Calculated properties

r2SCAN predicts that Ti$_{2}$ZrHfO$_{8}$ [Imm2] has a unit-cell parameter a of 6.675 angstrom, a unit-cell edge length b of 6.693 angstrom, a c-axis lattice parameter of 6.199 angstrom, a ρ of 5.917 g/cm³, a mean NN distance of 1.972 angstrom and a closest atom–atom distance of 1.939 angstrom.

PBEsol predicts that the (001) surface of rock-salt LiCl (15.4 Å film) has a computed lowest direct bandgap of 5.946 eV. When bulk LiCl (Fm-3m) is measured, the band gap is 9.5 eV (approximate, exciton absorption not clearly separated, optical absorption).

PBE gives the (100) surface of PdIrGe [P4/nmm] (5.8 Å film) a surface energy per unit area of 1.41 J m-2.

PET-OMat-S (machine-learned potential) gives Ir$_{2}$TiWO$_{8}$ [Immm] an average volume per atom of 11.2 Å³/atom.

HSE06@PBE gives the (11-20) surface of HgMg$_{3}$STe$_{3}$ [P3m1] (6.7 Å film) an EA of 3.27 eV.

PBE predicts that the (0001) surface of CrSr$_{3}$N$_{3}$ [P6$_{3}$/m] (5.3 Å film) (remark: doubtful) has a surface energy per unit area of 0.58 J m-2.

PBEsol predicts that the (11-20) surface of NiFeMn [P3m1] (4.9 Å film) (remark: doubtful) has a surface energy per unit area of 3.28 J m-2.

r2SCAN gives the (100) surface of Zr$_{2}$N [P4$_{2}$/mnm] (5.4 Å film) a surface energy per unit area of 2.40 J m-2.

revTPSS predicts that the (010) surface of Y$_{2}$InSc$_{2}$N$_{5}$ [Immm] (7.0 Å film) has a valence band maximum below the vacuum level of 3.58 eV.

PBE+D3(BJ) predicts that HfSeTe [P3m1] has an average volume per atom of 26.6 Å³/atom.

PBE predicts that a (11-20)-oriented surface of rhombohedral TlVC2 [R3m, rhombohedral] (5.2-Å-thick slab) has an EA of 4.28 eV.

PBE+D3(BJ) gives a sheet of Ga2SbAs [P4mm] (2 layers) (remark: doubtful) a DOS within ~0.2 eV of E$_{F}$ of 0.177 states/eV per atom.

PBEsol gives the (110) surface of AlZnPdSc [F-43m] (4.5 Å film) (remark: doubtful: it includes the strain energy of another functional's geometry) a surface energy per unit area of 1.37 J m-2.

PBE predicts that neutral antisite P on the In sublattice in AlInPAs [R3m] (28-atom cell, from the pure elements) has a ΔE$_{f}$ of 1.46 eV.

PBEsol predicts that an Ag dopant on a Zn site in body-centered tetragonal ZnO (1 in 16) has a cell spin magnetic moment of 0.963 μ_B and a largest on-site spin moment of 0.275 μ_B.

PBEsol gives Lu [P63/mmc] a DOS within ~0.2 eV of E$_{F}$ of 1.638 states/eV per atom and a Fermi velocity averaged over the Fermi surface of 3.048 10⁵ m/s.